Computed values

BeLiSb in Cmc21, Mg_Li, on 1 of 8 sublattice sites | r²SCAN+SOC | ΔE_sub: 1.8 eV
AlGaInSb3 in P2, Si_In, on 1 of 4 sublattice sites | PBEsol (remark: doubtful) | ΔE_sub: 1.0 eV
ordered W0.5Mo0.5SSe in Pmn21, Ta_W, on 1 of 4 sublattice sites | mBEEF (remark: doubtful: it includes the strain energy of another functional's geometry) | ΔE_sub: -0.7 eV
Al6C3N2 in R-3m, Fe_Al (next to 3 C), on 1 of 24 sublattice sites | optPBE-vdW (remark: doubtful) | ΔE_sub: 2.4 eV
Sn3CaS4 in Cmmm, Br_S (next to 2 Ca and 4 Sn), on 1 of 16 sublattice sites | SevenNet-l3i5 (machine-learned potential) (remark: doubtful: the cells may differ in a second way, such as a distortion that only some of them made, so their differences needn't come from the stated change) | ΔE_sub: -0.1 eV
Y2PdAg in Fm-3m, Zn substituting for Ag, 1 in 8 | PBEsol | ΔE_sub: 0.0 eV
Au3Y in Pmmn, Ga_Au (site 1 of 2), on 1 of 24 sublattice sites | PET-MAD-S 1.6 (machine-learned potential) | ΔE_sub: 0.2 eV
GaV3C2 in P63/mmc, Ge_Ga, on 1 of 8 sublattice sites | PBEsol | ΔE_sub: 0.1 eV